Calculated properties

With DFT-r2SCAN, we obtain for monoclinic Ni₄Co₄Si₃Ge (Pm) a mean Ni-site bond distance (CN = 13) of 2.527 Å.